Simulation summary

Calculations on solid Pb(C6H12NS2)2 (C6H12NS2 has SMILES CCN(C(=S)[S-])C(C)C) (C2/c phase, molecular solid, 2 formula units in each primitive cell) with r²SCAN-D4//rev-vdW-DF2 (remark: the same calculation in rev-vdW-DF2 missed its lab check on differences between like compounds; melting and decomposition are ignored; this method overstates metal-organics' vapor pressures, on average over tenfold; a very soft mode may overstate the entropy and pressure) yield a log10 of the vapor pressure in Pa at 25 °C of -8.1, a log10 of the vapor pressure in Pa at 225 °C of 2.5, a log10 of the vapor pressure in Pa at 275 °C of 3.9, a log10 of the vapor pressure in Pa at 325 °C of 5.1 and a solid–vapour equilibrium temperature at 1 Torr of 486 K.
Calculations on solid Cr(C8H12BN)(CO)3 (C8H12BN has SMILES C1=CB2CCCCN2C=C1) (molecular crystal, space group P21/c, 4 formula units per primitive cell) with r²SCAN+rVV10//rev-vdW-DF2 (remark: the same calculation in rev-vdW-DF2 missed its lab check on differences between like compounds; melting and decomposition are ignored) yield a log10 of the vapor pressure in Pa at 25 °C of -4.5, a log10 of the vapor pressure in Pa at 100 °C of -0.4, a log10 of the vapor pressure in Pa at 150 °C of 1.6, a log10 of the vapor pressure in Pa at 200 °C of 3.1 and a solid–vapour equilibrium temperature at 1 Torr of 440 K.
Calculations on solid Cr(C10H9)2 (C10H9 has SMILES Cc1cc2cccc[c-]2c1) (P21/c phase, molecular solid, 2 formula units in each primitive cell) with rev-vdW-DF2 (remark: this method missed its lab check on differences between like compounds; melting and decomposition are ignored; this method overstates metal-organics' vapor pressures, on average over tenfold; this functional's sublimation energies depend on the pseudopotentials) yield a log10 of the vapor pressure in Pa at 25 °C of -3.5, a log10 of the vapor pressure in Pa at 100 °C of 0.6, a log10 of the vapor pressure in Pa at 150 °C of 2.5, a log10 of the vapor pressure in Pa at 200 °C of 3.9 and a solid–vapour equilibrium temperature at 1 Torr of 413 K.
With r²SCAN-D4//rev-vdW-DF2, we obtain for solid B3S3Br3 (SMILES BrB1SB(Br)SB(Br)S1) (P21/c phase, molecular solid, 4 formula units in each primitive cell) (remark: the same calculation in rev-vdW-DF2 missed its lab check on differences between like compounds; melting and decomposition are ignored) a log10 of the vapor pressure in Pa at 25 °C of 1.6, a log10 of the vapor pressure in Pa at 50 °C of 2.7, a log10 of the vapor pressure in Pa at 100 °C of 4.3, a log10 of the vapor pressure in Pa at 150 °C of 5.5 and a solid–vapour equilibrium temperature at 1 Torr of 310 K.
With rev-vdW-DF2, we obtain for solid Mg(C2H12B2N)2(thf) (C2H12B2N has SMILES [BH3-][N+]([BH3-])(C)C) (molecular crystal, Cc (No. 9), 2 formula units in the primitive cell) (remark: this method missed its lab check on differences between like compounds; melting and decomposition are ignored; this method overstates metal-organics' vapor pressures, on average over tenfold; this functional's sublimation energies depend on the pseudopotentials) a log10 of the vapor pressure in Pa at 25 °C of -4.0, a log10 of the vapor pressure in Pa at 100 °C of 0.2, a log10 of the vapor pressure in Pa at 150 °C of 2.1, a log10 of the vapor pressure in Pa at 200 °C of 3.6 and a solid–vapour equilibrium temperature at 1 Torr of 424 K.